DFT results

formula	space group	case	theory	remark	result
HfWSi(11$\bar{2}$1) surface	P$\bar{6}$2m, #189	-	the study of adsorption in HSE06 (starting from r2SCAN's structures)	on one of two sides that nearly tie	hybrid-DFT (HSE06) adsorption energy for *H -1.307 eV
HfTa2N	P4/nmm	(001) surface	the study of adsorption in HSE06 (starting from r2SCAN's structures)	-	hybrid-DFT (HSE06) adsorption energy for *H 0.052 eV
Y$_{3}$BiS$_{6}$(10$\bar{1}$) surface	P2$_{1}$/m, #11	-	the study of adsorption in HSE06 (starting from r2SCAN+rVV10's structures)	at this coverage	hybrid-DFT (HSE06) adsorption energy for *H 0.64 eV
Ti$_{4}$N(20$\bar{1}$) surface	C2/m, #12	-	the study of adsorption in HSE06 (starting from r2SCAN's structures)	-	hybrid-DFT (HSE06) adsorption energy for *H -1.43 eV
NiIrSi(210) surface	Pnma, #62	-	the study of adsorption in HSE06 (starting from r2SCAN's structures)	-	hybrid-DFT (HSE06) adsorption energy for *H -0.812 eV
TiV$_{8}$(110) surface	I4/mmm, #139	-	the study of adsorption in HSE06 (starting from r2SCAN's structures)	-	hybrid-DFT (HSE06) adsorption energy for *H -1.05 eV; OH adsorption energy (HSE06) -2.046 eV; ΔE$_{ads}$(H) − ΔE$_{ads}$(OH) (HSE06) 1.00 eV
TaMoB3	Cmcm	(131) surface	the study of adsorption in HSE06 (starting from r2SCAN's structures)	-	hybrid-DFT (HSE06) adsorption energy for *H -0.36 eV; hybrid-DFT (HSE06) adsorption energy for *S -1.98 eV; E$_{ads}$(H) − E$_{ads}$(S) (HSE06) 1.62 eV
TiMo$_{7}$(100) surface	P4/mmm, #123	-	the study of adsorption in HSE06 (starting from r2SCAN's structures)	-	hybrid-DFT (HSE06) adsorption energy for *H -1.063 eV
HfRuGa(11$\bar{2}$1) surface	P$\bar{6}$2m, #189	-	the study of adsorption in HSE06 (starting from r2SCAN's structures)	on one of two sides that nearly tie	hybrid-DFT (HSE06) adsorption energy for *H -1.098 eV
Zr$_{9}$S$_{2}$(001) surface	I4$_{1}$/amd, #141	-	the study of adsorption in HSE06 (starting from r2SCAN's structures)	on one of two sides that nearly tie	hybrid-DFT (HSE06) adsorption energy for *H -1.29 eV
Zr$_{5}$GeSb$_{3}$(10$\bar{1}$0) surface	P6$_{3}$/mcm, #193	-	the study of adsorption in HSE06 (starting from r2SCAN's structures)	-	hybrid-DFT (HSE06) adsorption energy for *H -1.10 eV; hybrid-DFT (HSE06) adsorption energy for *S -2.79 eV; E$_{ads}$(H) − E$_{ads}$(S) (HSE06) 1.69 eV
Zr$_{3}$BiTe(001) surface	P2$_{1}$/m, #11	-	the study of adsorption in HSE06 (starting from r2SCAN's structures)	-	hybrid-DFT (HSE06) adsorption energy for *H -0.83 eV
Chevrel-phase LaMo$_{6}$Se$_{8}$(11$\bar{2}$0) surface	-	-	the study of adsorption in HSE06 (starting from r2SCAN's structures)	-	hybrid-DFT (HSE06) adsorption energy for *H -0.02 eV
NbCoB2	Pnma	(210) surface	the study of adsorption in HSE06 (starting from r2SCAN's structures)	-	hybrid-DFT (HSE06) adsorption energy for *H -1.00 eV
Cs$_{2}$GeTe$_{4}$(101) surface	Pnma, #62	-	the study of adsorption in HSE06 (starting from r2SCAN+rVV10's structures)	at this coverage	hybrid-DFT (HSE06) adsorption energy for *H 0.63 eV
La$_{2}$SnTe(001) surface	C2/c, #15	-	the study of adsorption in HSE06 (starting from r2SCAN+rVV10's structures)	-	hybrid-DFT (HSE06) adsorption energy for *H -0.15 eV